Formula, Case, Method, Remark, Result
gas-phase reaction MoOCl4 + H2 → Mo(O)HCl3 + HCl, -, ωB97M(2)//PBE0-D3(BJ), not checked against measurements, "enthalpy of activation at 298 K (one step, relative to separated reactants) 135.0 kJ mol⁻¹"
gas-phase reaction SiCl3(CH2CH2CH3) + cyclo[OSiH2OSiH2OSiH2OSiH2] → SiCl2(CH2CH2CH3)(OSiH2OSiH2OSiH2OSiH2Cl), second reactant: a molecular model of a siloxane ring of four Si; surface modeled: silica, PBE0-D3(BJ)//ωB97X-D3(BJ), "not checked against measurements; part of the path wasn't followed, so the barrier may be higher", activation enthalpy at 298 K relative to the separated reactants on the singlet surface 99.9 kJ mol⁻¹